Calculated properties

## Tl2Hg2Ba (P4_2/mnm), r2SCAN structure
r²SCAN results
average Fermi velocity: 5.01 ×10⁵ m/s

## CrB4 (Pnnm), r2SCAN structure, axes c < a < b
r²SCAN results
average Fermi velocity: 4.52 ×10⁵ m/s

## CrSi2-type Sn2Hf, r2SCAN structure
GGA-PBEsol results
average Fermi velocity: 6.77 ×10⁵ m/s

## In3Zr (I4/mmm), r2SCAN structure
HSE results
average Fermi velocity: 8.60 ×10⁵ m/s

## Ba2Cd3Bi4 (Cmce), r2SCAN structure, axes a < c < b
r²SCAN + spin-orbit coupling results
remark: without dispersion, so weakly bound layers or chains may lie too far apart
average Fermi velocity: 5.47 ×10⁵ m/s

## V3Zn2N (P4132), r2SCAN structure
HSE results
remark: this method found a gap on its coarse mesh, which may be false
average Fermi velocity: 2.42 ×10⁵ m/s

## filled skutterudite Ru4LaP12, r2SCAN structure
r²SCAN results
average Fermi velocity: 2.50 ×10⁵ m/s

## Pt2Al3 (P-3m1), r2SCAN structure
r²SCAN results
average Fermi velocity: 10.8 ×10⁵ m/s

## C15 Cu2Mg, r2SCAN structure
r²SCAN results
average Fermi velocity: 9.71 ×10⁵ m/s

## rock-salt BiY (Fm-3m), r2SCAN structure
r²SCAN results
remark: without dispersion, so weakly bound layers or chains may lie too far apart
average Fermi velocity: 7.02 ×10⁵ m/s

## InNi2Sc (Fm-3m), r2SCAN structure
r²SCAN + spin-orbit coupling results
average Fermi velocity: 5.36 ×10⁵ m/s

## OsAl (Pm-3m), r2SCAN structure
HSE results
average Fermi velocity: 9.37 ×10⁵ m/s

## GaCu2Ba (R-3m), r2SCAN structure
r²SCAN + spin-orbit coupling results
average Fermi velocity: 8.00 ×10⁵ m/s

## AlPtZr (P-62m), r2SCAN structure
LAK results
average Fermi velocity: 3.90 ×10⁵ m/s

## Hg2K (Imma), r2SCAN structure, axes a < b < c
LAK results
average Fermi velocity: 6.86 ×10⁵ m/s

## RuYSi (Pnma), r2SCAN structure, axes b < a < c
r²SCAN + spin-orbit coupling results
average Fermi velocity: 2.87 ×10⁵ m/s

## AlTa3C2 MAX phase, r2SCAN structure
LAK results
average Fermi velocity: 5.02 ×10⁵ m/s

## Os2LaB2 (Fddd), r2SCAN structure, axes a < b < c
LAK results
average Fermi velocity: 4.31 ×10⁵ m/s

## Ga2Hf (I4_1/amd), r2SCAN structure
r²SCAN results
average Fermi velocity: 6.55 ×10⁵ m/s

## ZrGa2 (Cmmm), r2SCAN structure, axes a < c < b
GGA-PBEsol results
average Fermi velocity: 6.11 ×10⁵ m/s

## La3Ni4Si4 (Immm), r2SCAN structure, axes a < b < c
HSE results
average Fermi velocity: 4.56 ×10⁵ m/s

## Au3Lu (Pmmn), r2SCAN structure, axes a < c < b
r²SCAN + spin-orbit coupling results
average Fermi velocity: 8.05 ×10⁵ m/s

## gamma-TiH (P4_2/mmc), r2SCAN structure
LAK results
remark: the lattice has imaginary phonons at 295 K in one or more functionals
average Fermi velocity: 3.63 ×10⁵ m/s

## B2 GaRh, r2SCAN structure
GGA-PBEsol results
average Fermi velocity: 7.83 ×10⁵ m/s